According to PBEsol on HSE06 bands + spin-orbit coupling, AlBN2 (Pm, no. 6) ((100) plane strained biaxially by -0.75%) (remark: doubtful) has an electron mobility at 300 K (normal to the strained plane) of 94.24 cm²/(V s).

At the PBEsol on HSE06 bands + spin-orbit coupling level, AlB2P2As (I-4m2) (+1% biaxial strain in the (001) plane) shows an electron mobility at 300 K (normal to the strained plane) of 30.17 cm²/(V s).

At the PBEsol on HSE06 bands + spin-orbit coupling level, B2NP (Pmc21) (remark: doubtful) shows an electron mobility at 300 K (normal to the strained plane) of 722.0 cm²/(V s), a hole mobility at 300 K (mean over directions) of 892.0 cm²/(V s) and a hole mobility at 300 K (in the strained plane, on average) of 391.7 cm²/(V s).